Q: What does revPBE give for TaNbC2 (space group P4/mmm)?
A: The density of states within about 0.4 eV of the Fermi level is 0.347 states/eV per atom and the energy of mixing from TaC and NbC in the Fm-3m structure is -1.926 meV/atom.

Q: What does DFT-LDA give for Na substituting for Mg in Mg2ZnO3 (space group P-3m1) (1 in 8) (remark: doubtful)?
A: The net spin moment of the cell is 0.000 μB and the largest spin moment on one atom is 0.000 μB.

Task: estimate the GGA-PBEsol result for neutral Pt on the Si site (Pt_Si) in Pt2Si (space group I4/mmm) (cell size N_atoms = 24).
Answer: density of states within about 0.4 eV of the Fermi level 0.392 states/eV per atom

Q: What does GGA-PBEsol give for SnTiCa2O6 (space group R3)?
A: The transverse speed of sound in a polycrystal is 3.634 km/s and the elastic Debye temperature is 519.0 K.

Task: estimate the GGA-PBE result for a neutral Fe-site vacancy (V_Fe) in NiAs-type FeTe (cell size N_atoms = 32).
Answer: density of states within about 0.4 eV of the Fermi level 0.971 states/eV per atom, spin polarisation near the Fermi level -33.03 %, net spin moment of the cell 27.96 μB and largest spin moment on one atom 2.219 μB

Task: estimate the GGA-PBE result for CdLi4Na2Cl8 (space group I4/mmm).
Answer: bulk modulus 24 GPa

Task: estimate the PET-OMat-S (machine-learned potential) result for Cd4Se2STe (space group Pmm2).
Answer: shear modulus (Hill average) 15.39 GPa, Young's modulus (Hill average) 41.25 GPa, highest zone-centre vibration of the computed cell 245.4 cm⁻¹, energy of mixing from Cd4S3Te and Cd4Se3Te in the Pmm2 structure 0.407 meV/atom, Poisson's ratio (Hill average) 0.341 and longitudinal speed of sound in a polycrystal 3.483 km/s

Q: What does MACE-MPA-0 (machine-learned potential) give for neutral Cu on the Pt site (Cu_Pt) in Cu6PtCo (space group P4/mmm) (32-atom cell, μ_i = μ_i(pure element))?
A: The defect formation energy is 0.52 eV.

Experiment gives CdS (P63mc) an ionisation energy of 7.21 eV.
Q: What does GGA-PBE give for the wurtzite CdS(11-20) surface (space group P6_3mc) (8.4 Å thick film)?
A: The ionization energy is 6.13 eV.

Task: estimate the GGA-PBE result for the HfSiC2(11-20) surface (space group R3m) (6.6 Å thick film).
Answer: electron affinity 2.99 eV

Task: estimate the GGA-PBEsol result for the Hg2Mg(001) surface (space group C2/m) (20.3 Å thick film) (remark: doubtful: the cells may differ in a second way, such as a distortion that only some of them made, so their differences needn't come from the stated change).
Answer: work function 4.08 eV

Q: What does PBE+D3(BJ) give for the ordered Ge0.5Si0.5O2(010) surface (space group Cmmm) (15.3 Å thick film)?
A: The computed smallest direct gap is 2.350 eV.

Task: estimate the B3LYP result for ordered Zn0.25Cd0.75Te (space group P-43m) (remark: doubtful: it includes the strain energy of another functional's geometry).
Answer: energy of mixing from CdTe and ZnTe in the F-43m structure 7.092 meV/atom

Task: estimate the GGA-PBEsol result for the MnSiSb2(11-20) surface (space group P3m1) (8.1 Å thick film).
Answer: surface energy 0.27 J/m2

Task: estimate the GGA-PBE result for NbTiN2 (space group P3m1) (remark: without LO-TO splitting).
Answer: top optical phonon 568 cm-1

Task: estimate the GGA-PBE result for a sheet of Hf2Zr2S4Te3Se.
Answer: energy of formation -1.26 eV/atom